First-principles data

| Crystal | System | Theory | Remark | Electric quadrupole coupling constant C_Q of the O-17 nucleus [MHz] |
|---|---|---|---|---|
| reduced-density amorphous InGaZnO4 (ρ = 5.24 g cm⁻³) | O atom (bonded to 1 In and 2 Ga at 1.87 to 2.09 Å), melt-quench model no. 3, without defects | HSE06 on r2SCAN geometries | such values missed their lab check; a learned potential made the glass | 4.93 |